hydroxylated α-cristobalite SiO<sub>2</sub>(101) (single silanols, 4.9 OH/nm²), reaction O-AlMe(OiPr)* + NH2 → O-AlMe(OCMe2)* + NH3 (hydrogen abstraction by a radical; following O-H* + AlMe2(OiPr) → O-AlMe(OiPr)* + CH4; the grafted Al is bonded to one O and one OH of the surface), 1.63 nm² supercell by RPBE//r2SCAN+rVV10 (remark: not checked against measurements) => reaction energy ΔE at the best site sampled, with reactants and products at infinite separation -0.76 eV
wurtzite GaN, Au-for-Ga substitution, charge -1, spin 1/2, about C3v symmetry, nucleus: Au with 4 N at 2.15 to 2.22 Å, part of the defect and with the most spin by r2SCAN on HSE06 geometries => N↑ − N↓ in the atom's Voronoi cell 0.392 electrons
t-ZrO<sub>2</sub> (110) slab in vacuum (P42/nmc, 6 cation layers), atomic oxygen chemisorbed as peroxide, 2 per side in each 26 Å² surface cell, axes of the 3.6 × 3.6 × 5.2 Å cell by PBEsol on r2SCAN+rVV10 geometries (remark: not checked against measurements; it may have no barrier to the lower form; only metastable) => surface energy σ (mean of both faces, relative to the crystal and free O2 at 0 K) 1.7 J m⁻², energy measured from the monoclinic (P21/c) bulk and a reservoir of free O<sub>2</sub> at 0 K 533.2 meV per cation, absolute value of the vacuum-level discontinuity across the film 0.01 eV
cleavage of the W–O bond by aqueous Cl⁻ in the WO<sub>2</sub>(OH)-OWO<sub>2</sub>OH cluster model of WO<sub>3</sub>, 3 additional explicit waters, etchant concentration 1 mol L⁻¹, via initial coordination of the entering ligand to the metal, not the lowest route located by LC-ωPBE-D3(BJ)/SMD//B3LYP-D4 (remark: this method missed its lab check; the metal has fewer neighbors than in many solids, so may react far more easily than its film; the metal may hold too few waters; ωB97M-V's barriers on metals are below measured ones; forms with a further bridge, which can be much lower, were left out) => effective activation Gibbs energy at 25 °C (maximum rise above the lowest preceding minimum, reactants included) 47.0 kJ/mol
unsupported 5-cation-layer HfO<sub>2</sub> (111) slab cleaved from the cubic Fm-3m phase, HF coverage of 1 per 44 Å² on each side by r2SCAN+rVV10 (remark: not checked against measurements; the film left that phase as it relaxed, and what it became depends on the search) => avg. bond length of surface F (bound to 1 cation) 1.94 Å, average Bader charge q(F) at surface sites with 1 nearest-neighbour cation -0.72 e, mean cation–O bond length for 3-coordinate O at the surface 2.15 Å, mean QTAIM charge of surface O with 3 nearest-neighbour cations -1.32 e, mean cation–O bond length for 4-coordinate O at the surface 2.21 Å, mean QTAIM charge of surface O with 4 nearest-neighbour cations -1.34 e
gas-phase dissociative ionization e⁻ + TaCl3(NMe2) → TaCl3 + NMe2⁺ (rearranged) + 2 e⁻ by CCSD(T)//ωB97X-D3(BJ) (remark: not checked against measurements; a ground state's spin is unsure) => reaction threshold energy from thermochemistry at 0 K 9.55 eV
amorphous In-Zn oxide (In:Zn = 2:1), O atom (neighbours Zn at 1.97 Å (which has 4 O), Zn at 2.02 Å (5 O), In at 2.13 Å (6 O), In at 2.17 Å (6 O)), defect-free, quenched sample 5, 1 eV broadening, energy scale calibrated to ZnO's measured peak by r2SCAN with a full core hole (remark: not checked against measurements; a learned potential made the glass) => peak absorption cross section at the oxygen K edge (1st peak out of 3) 0.99 Mb, σ<sub>abs</sub> at O K-edge peak 2 of 3 0.92 Mb, maximum cross-section of the 3rd of 3 peaks in the O K-edge absorption spectrum 0.48 Mb
cleavage of the Si(OH)<sub>2</sub>-O Si-O bond in ring Si(OH)<sub>2</sub>O(SiH<sub>2</sub>O)<sub>4</sub> (SiO<sub>2</sub> cluster model) by water with the help of NH<sub>3</sub>, in water, 3 additional explicit water molecules, 1 M etchant, associative mechanism by ωB97M-V/SMD//B3LYP-D4 (remark: this method missed its lab check) => reactant-complex free energy at 25 °C, referenced to the free reactants 5.0 kJ/mol, free energy of TS1 (Si–O formation with H transfer) relative to the isolated reactants at 25 °C 44.5 kJ/mol, ΔG(INT) vs. separated reactants (adduct, 25 °C) 34.9 kJ/mol, free energy of the second transition state (Si–O bond breaking) relative to the isolated reactants at 25 °C 55.6 kJ/mol, G<sub>rel</sub> of the product complex (25 °C, reference: infinitely separated reactants) 16.5 kJ/mol